Relaxed structures from a DFT study of the aqueous cleavage of the In-P bond of In(OH)2(H2O)-PH2 (a cluster model of InP) by HBr; 3 further explicit waters, its parts already together

They can include metastable forms and fragments. Learned potentials proposed many of the starting structures.

An intermediate (1 Br, 13 H, 1 In, 6 O and 1 P atoms, singlet), relaxed in B3LYP-D4 in a continuum of water:
22
pbc="F F F"
O -0.425 2.323 -0.779
In -0.903 -0.01 -0.684
O -1.314 -2.333 -0.208
O 2.319 0.221 1.206
P 0.671 -0.565 -2.556
Br -3.451 0.485 -0.803
O -1.506 -2.039 2.466
O -0.357 0.07 1.357
O 2.246 2.314 -0.542
H -0.787 2.824 -0.03
H -1.474 -2.418 0.769
H 2.627 -0.603 0.799
H 1.33 0.111 1.301
H -0.251 -1.434 -3.203
H 0.304 0.571 -3.33
H 0.569 2.398 -0.699
H -1.043 -1.194 2.191
H -0.61 0.927 1.732
H -2.1 -2.697 -0.645
H -0.856 -2.535 2.986
H 2.652 2.055 -1.383
H 2.359 1.529 0.055

An intermediate (1 Br, 13 H, 1 In, 6 O and 1 P atoms, singlet), relaxed in B3LYP-D4 in a continuum of water:
22
pbc="F F F"
O -1.024 0.487 -1.447
In 0.696 -0.587 -0.998
O 1.283 -1.164 0.911
O 1.601 1.456 -0.527
P -0.465 -3.036 -1.559
Br 2.384 -0.92 -2.935
O 0.296 2.518 1.489
O -2.104 2.273 0.184
O 0.426 0.232 2.999
H -1.694 -0.084 -1.853
H 1.196 -2.122 1.029
H 1.138 1.897 0.259
H 2.54 1.407 -0.287
H -1.571 -3.475 -0.803
H 0.382 -4.158 -1.46
H -0.96 -3.197 -2.868
H 0.292 1.75 2.113
H -0.609 2.519 1.088
H -1.731 1.603 -0.462
H -2.34 3.044 -0.353
H -0.45 -0.099 3.25
H 0.714 -0.344 2.23
